Computed values

* orthorhombic AsSbSr (Cmm2, orthorhombic): r2SCAN+rVV10 width of hyperbolic range 0.24 eV, mean interband ε2 from 800 to 2500 nm 26
* LaZnSn (P63/mmc): r2SCAN width of hyperbolic range 0.00 eV, mean interband ε2 from 800 to 2500 nm 21
* orthorhombic Ir-Au-Zn compound IrAuZn2 (Cmmm, orthorhombic): r2SCAN width of hyperbolic range 0.00 eV, mean interband ε2 from 800 to 2500 nm 21
* orthorhombic Pd-Cu-Zn compound PdCu2Zn2 (Immm, orthorhombic): r2SCAN width of hyperbolic range 0.00 eV, mean interband ε2 from 800 to 2500 nm 23
* tetragonal Ag-Au-In compound AgAuIn4 (P4/mmm, tetragonal): r2SCAN width of hyperbolic range 0.00 eV, mean interband ε2 from 800 to 2500 nm 30
* tetragonal Co-Ni-Zn compound CoNi5Zn4 (P4/mmm, tetragonal): r2SCAN width of hyperbolic range 0.00 eV, mean interband ε2 from 800 to 2500 nm 41
* tetragonal Au-In-Ga compound AuInGa (P4/nmm, tetragonal): r2SCAN width of hyperbolic range 0.00 eV, mean interband ε2 from 800 to 2500 nm 40
* orthorhombic Mg-Zn-In compound Mg3ZnIn3 (Cmmm, orthorhombic): r2SCAN width of hyperbolic range 0.00 eV, mean interband ε2 from 800 to 2500 nm 67